{"compound": "SiF2 on clean C54-TiSi2(001)", "system": "intact molecule, surface coverage 0.64 nm^-2", "method": "optB88-vdW", "remark": "not checked against measurements; the thin slab distorts; the surface is metastable, as it has a lower form; a bond of the surface opens", "adsorption energy (negative if bound) [eV]": -2.26}